Computed values

formula	symmetry	theory	average distance from Ba to its 10 nearest neighbors [angstrom]
BaSb2	P21/m	r²SCAN	3.685